Calculated properties

compound; system; method; remark; mean energy of the minority-spin Zr d level in the conduction band relative to the VBM [eV]; minimum energy of the minority-spin Zr d band within the conduction band, measured from the valence-band edge [eV]; upper edge of the minority-spin zirconium d level in the conduction band above the valence-band maximum [eV]; electron occupancy of the spin-down (minority) Zr d level in the conduction band [%]; share on Zr of the minority-spin Zr d level in the conduction band [%]
bulk InAs (F-43m) in which 3.12% of the indium sites are occupied by zirconium (impurity density 5.6×10²⁰ cm⁻³); periodic array of neutral dopants, at the undoped r2SCAN+rVV10 lattice, site symmetry 222, no spin-orbit coupling; LAK on r2SCAN geometries; "not checked against measurements; another form is close in energy, and other methods may prefer it; dopant states pin the Fermi level, so the carrier count is an estimate"; 2.16; 1.85; 2.55; 0.0; 41